Computed values

When Pd7Ga3 [C2/m] is calculated with r2SCAN meta-GGA, the highest mode slope is 3.0 cm-1/GPa, the highest mode Gruneisen parameter is 2.27, the least Gruneisen parameter of modes from 50 cm-1 is 1.0 and the bulk modulus is 166 GPa.
We ran r2SCAN meta-GGA on Na6ZnS4 [P63mc] and found that its highest mode slope is 9.2 cm-1/GPa, its highest mode Gruneisen parameter is 1.01, its least Gruneisen parameter of modes from 50 cm-1 is 0.2 and its bulk modulus is 34 GPa.
We ran r2SCAN meta-GGA on Ca3TeO6 [P21/c] and found that its highest mode slope is 5.6 cm-1/GPa, its highest mode Gruneisen parameter is 0.98, its least Gruneisen parameter of modes from 50 cm-1 is 0.3 and its bulk modulus is 125 GPa.
When LaBiCu2O2S2 [P4mm] is calculated with r2SCAN meta-GGA, the highest mode slope is 4.0 cm-1/GPa, the highest mode Gruneisen parameter is 0.75, the least Gruneisen parameter of modes from 50 cm-1 is 0.75 and the bulk modulus is 87 GPa.
When zinc-blende InP is calculated with r2SCAN+rVV10, the highest mode slope is 5.6 cm-1/GPa, the highest mode Gruneisen parameter is 1.32, the least Gruneisen parameter of modes from 50 cm-1 is 1.32 and the bulk modulus is 71 GPa. When it is measured, the bulk modulus is 71.1 GPa (zincblende, single crystal, 300 K, from measured elastic constants, ultrasonic wave velocities).
We ran r2SCAN+U on Gd2W2O7 [I41/a] and found that its highest mode slope is 4.3 cm-1/GPa, its highest mode Gruneisen parameter is 1.14, its least Gruneisen parameter of modes from 50 cm-1 is 0.73 and its bulk modulus is 199 GPa.
When LiNbO3-type ZnGeO3 [R3c] is calculated with r2SCAN meta-GGA, the highest mode slope is 5.8 cm-1/GPa, the highest mode Gruneisen parameter is 1.73, the least Gruneisen parameter of modes from 50 cm-1 is 0.2 and the bulk modulus is 223 GPa.
When O3-KCrO2 is calculated with r2SCAN+U, the highest mode slope is 4.5 cm-1/GPa, the highest mode Gruneisen parameter is 1.04, the least Gruneisen parameter of modes from 50 cm-1 is 0.91 and the bulk modulus is 129 GPa.
When YAsSe [Pnma] is calculated with r2SCAN meta-GGA, the highest mode slope is 1.5 cm-1/GPa, the highest mode Gruneisen parameter is 0.57, the least Gruneisen parameter of modes from 50 cm-1 is -0.2 and the bulk modulus is 78 GPa.
When K2CuVS4 [Fddd] is calculated with r2SCAN+rVV10, the highest mode slope is 5.4 cm-1/GPa, the highest mode Gruneisen parameter is 0.27, the least Gruneisen parameter of modes from 50 cm-1 is 0.2 and the bulk modulus is 24 GPa.
We ran r2SCAN meta-GGA on CoSb2 [Pnnm] and found that its highest mode slope is 4.7 cm-1/GPa, its highest mode Gruneisen parameter is 1.95, its least Gruneisen parameter of modes from 50 cm-1 is 0.8 and its bulk modulus is 104 GPa.
We ran r2SCAN meta-GGA on thortveitite (Sc2Si2O7) [C2/m] and found that its highest mode slope is 5.2 cm-1/GPa, its highest mode Gruneisen parameter is 0.76, its least Gruneisen parameter of modes from 50 cm-1 is -2.04 and its bulk modulus is 171 GPa.
When sodalite-type Sr4Al6O12Te is calculated with r2SCAN meta-GGA, the highest mode slope is 9.6 cm-1/GPa, the highest mode Gruneisen parameter is 0.88, the least Gruneisen parameter of modes from 50 cm-1 is -3.2 and the bulk modulus is 87 GPa.
When YScO2(O2) [Cm] is calculated with r2SCAN meta-GGA, the highest mode slope is 4.2 cm-1/GPa, the highest mode Gruneisen parameter is 0.79, the least Gruneisen parameter of modes from 50 cm-1 is 0.79 and the bulk modulus is 171 GPa.
When pyrite-type MgTe2 is calculated with r2SCAN+rVV10, the highest mode slope is 9.5 cm-1/GPa, the highest mode Gruneisen parameter is 1.85, the least Gruneisen parameter of modes from 50 cm-1 is 0.3 and the bulk modulus is 44 GPa.
We ran r2SCAN meta-GGA on Rh2MnAl [Fm-3m] and found that its highest mode slope is 2.9 cm-1/GPa, its highest mode Gruneisen parameter is 1.93, its least Gruneisen parameter of modes from 50 cm-1 is 1.88 and its bulk modulus is 197 GPa.